Formula & Space group & Theory & Remark & Mixing energy relative to SrZn₂F₆ and SrZn₂Cl₆ in the C2/m structure [meV per atom] \\
\hline
SrZn₂Cl₅F & #8 & r²SCAN & doubtful: the cell and its end members may not have kept one structure & 32.24 \\